{"formula": "layer of adsorbed SiCl on the Si-terminated IrSi(011) slab (axes labelled so that b < a < c)", "case": "1.57 nm² of surface per periodic cell", "xc": "optB88-vdW//rev-vdW-DF2", "remark": "not checked against measurements; the surface itself rearranges; at best metastable in rev-vdW-DF2", "mean formation energy per adsorbate (10.8 per nm², against SiH4(g), HCl(g) and H2(g)) [eV]": -1.20}
{"formula": "bare Mo(110)", "case": "C atom (bonded to O and 2 C, and to Mo of the surface; C-O 1.41 Å, C-C 1.47 to 1.51 Å, C-surface Mo 2.22 Å) of intact adsorbed hexafluoroacetylacetone (enol), coverage 0.89 per nm²", "xc": "r2SCAN ΔSCF on r2SCAN+rVV10 geometries", "remark": "its lab check passed, but had no case like this", "core-level C 1s binding energy (from the Fermi level, calibrated to one measured line) [eV]": 285.44}